Q: What does GGA-PBE give for tetragonal elemental iron [#139] (biaxially strained by +1% in the (001) plane)?
A: The magnetic moment per atom is 0.00 μB per atom.
In the lab, Fe (bct, I4/mmm) shows a saturation moment per atom of 2.2 μB (40 K, 0.8 nm film on MgO(001), Au capped, polarised neutron reflection).

Q: What does GGA-PBE give for orthorhombic Mn-Fe-Pt-Ni compound MnFe₂Pt₄Ni₅ [#25]?
A: The magnetic moment per atom is 1.17 μB per atom.